According to r²SCAN with HSE06 band edges, a substitutional Si impurity at the Ga site in NdGa3(BO3)4 (space group R32, rhombohedral) has a no. of unpaired e⁻ (charge +1) of 0.00, a no. of unpaired e⁻ (charge 0) of 1 and a no. of unpaired e⁻ (charge -1) of 0.00. At the r²SCAN with HSE06 band edges level, a substitutional Pb impurity at the Bi site in Bi3Ga5O12 (space group Ia-3d, cubic) shows a no. of unpaired e⁻ (charge +1) of 0.00, a no. of unpaired e⁻ (charge 0) of 1 and a no. of unpaired e⁻ (charge -1) of 0.00. According to r²SCAN+rVV10 with HSE06 band edges, a substitutional N impurity at the Se site in W3Te2Se4 (space group P-6m2, hexagonal) (site 2g at 0 0 0.41) has a no. of unpaired e⁻ (charge 0) of 1 and a no. of unpaired e⁻ (charge -1) of 0.00. According to r²SCAN with HSE06 band edges, the Ca vacancy in Ca2Ti3O8 (space group C2/m, monoclinic) (remark: further charges may be stable) has a no. of unpaired e⁻ (charge +4) of 0.00, a no. of unpaired e⁻ (charge +3) of 1 and a no. of unpaired e⁻ (charge -2) of 0.00. According to r²SCAN with HSE06 band edges, a native O interstitial in CaO has a no. of unpaired e⁻ (charge +1) of 1, a no. of unpaired e⁻ (charge 0) of 0.00 and a no. of unpaired e⁻ (charge -2) of 0.00. At the r²SCAN with HSE06 band edges level, a substitutional N impurity at the O site in tetragonal LiBO2 shows a no. of unpaired e⁻ (charge +2) of 1, a no. of unpaired e⁻ (charge +1) of 0.00, a no. of unpaired e⁻ (charge 0) of 1 and a no. of unpaired e⁻ (charge -1) of 0.00. According to r²SCAN+rVV10 with HSE06 band edges, a substitutional Li impurity at the B site in hexagonal BN has a no. of unpaired e⁻ (charge 0) of 2, a no. of unpaired e⁻ (charge -1) of 1 and a no. of unpaired e⁻ (charge -2) of 0.00. According to r²SCAN with HSE06 band edges, a substitutional Al impurity at the Sn site in Ca2SnO4 (space group Imma, orthorhombic) (remark: further charges may be stable) has a no. of unpaired e⁻ (charge 0) of 1 and a no. of unpaired e⁻ (charge -1) of 0.00. According to r²SCAN with HSE06 band edges, Al on Ge's site in Bi2GeO5 (space group Cmc21) has a no. of unpaired e⁻ (charge +3) of 0.00, a no. of unpaired e⁻ (charge +2) of 1 and a no. of unpaired e⁻ (charge -1) of 0.00. According to r²SCAN+rVV10 with HSE06 band edges, a substitutional Si impurity at the N site in C12H16CaK2N12O16 (space group C2/m, monoclinic) (site 8j at 0.1 0.27 0.59) (remark: further charges may be stable) has a no. of unpaired e⁻ (charge +3) of 0.00, a no. of unpaired e⁻ (charge +1) of 0.00, a no. of unpaired e⁻ (charge 0) of 1 and a no. of unpaired e⁻ (charge -1) of 0.00. At the r²SCAN with HSE06 band edges level, a substitutional Al impurity at the Zn site in Ba3ZnON2 (space group P4/mmm, tetragonal) shows a no. of unpaired e⁻ (charge +1) of 0.00 and a no. of unpaired e⁻ (charge 0) of 1. At the r²SCAN with HSE06 band edges level, a substitutional Bi impurity at the Ga site in ZnInGaO4 (space group R3m, rhombohedral) (remark: further charges may be stable) shows a no. of unpaired e⁻ (charge +2) of 0.00, a no. of unpaired e⁻ (charge +1) of 1 and a no. of unpaired e⁻ (charge 0) of 0.00. According to r²SCAN with HSE06 band edges, a substitutional Al impurity at the Sn site in orthorhombic SrSnO3 (space group Pnma, orthorhombic) (remark: further charges may be stable) has a no. of unpaired e⁻ (charge +2) of 1, a no. of unpaired e⁻ (charge 0) of 1 and a no. of unpaired e⁻ (charge -1) of 0.00. According to r²SCAN with HSE06 band edges, interstitial H in Cu2Al2TeSe3 (space group C2) has a no. of unpaired e⁻ (charge +1) of 0.00, a no. of unpaired e⁻ (charge 0) of 1 and a no. of unpaired e⁻ (charge -1) of 0.00. At the r²SCAN with HSE06 band edges level, Rb vacancy in Rb2TbYO4 (space group P-3m1) (remark: further charges may be stable) shows a no. of unpaired e⁻ (charge 0) of 1 and a no. of unpaired e⁻ (charge -1) of 0.00. According to r²SCAN with HSE06 band edges, a substitutional N impurity at the O site in Li4GeO4 (space group Cmcm, orthorhombic) (site 8f at 0 0.2 0.51) has a no. of unpaired e⁻ (charge +1) of 2, a no. of unpaired e⁻ (charge 0) of 1 and a no. of unpaired e⁻ (charge -1) of 0.00.